Simulation summary

TlSrPuCl6 (space group P-31c) by r2SCAN+rVV10 -> net magnetization 0.56 μ_B/atom
AlCdCrS4 (space group P4_122) by r²SCAN -> maximum sphere-projected spin moment 2.78 Bohr magnetons, energy of the most stable non-altermagnetic spin configuration with respect to the most stable altermagnetic one -19 meV per magnetic atom
CoFe3Pd4 (space group C2/m) by r²SCAN -> occupation n_3d per Fe atom 6.5, occupied Fe 3d band centre relative to E_F -3.36 eV, occupation n_3d per Co atom 7.7, occupied Co 3d band centre relative to E_F -2.56 eV, occupation n_4d per Pd atom 9.3, occupied Pd 4d band centre relative to E_F -3.53 eV
Ag5AuZn2 (space group Pbam) by r²SCAN -> N(E_F) including spin-orbit coupling 0.24 per eV per atom
Zr2MoGa (space group P4/mmm) by r²SCAN -> imaginary part of the interband dielectric function at 3 eV 28, imaginary part of the interband dielectric function at 5 eV 9.2
CePtGa3 (space group I4mm) by r²SCAN -> occupation n_4s per Ga atom 1.1, occupied Ga 4s band centre relative to E_F -6.54 eV, occupation n_4p per Ga atom 2.1, occupied Ga 4p band centre relative to E_F -3.23 eV
Bi2NiO6Ru (space group P2_1/c) by r2SCAN+U -> abs(C_Q) for Ni 12.7 MHz, highest ν_NQR(Ni) 6.41 MHz, principal component of the electric field gradient at the ruthenium site 8.65 ×10²¹ V/m², (V_xx − V_yy)/V_zz at the Ru site 0.25, abs(C_Q) for Ru 96.2 MHz, highest ν_NQR(Ru) 28.5 MHz
Tl2WCl8 (space group C2/m) by r2SCAN+rVV10 -> d_NN(W–Cl) 2.29 angstrom, d_NN(Tl–Cl) 2.82 angstrom